Simulation summary

| compound | space group | system | functional | shortest Pt–S bond length, q = 0 [Å] |
|---|---|---|---|---|
| galena (PbS) | Fm-3m, cubic | Pt_i | DD-RSH-CAM | 2.29 |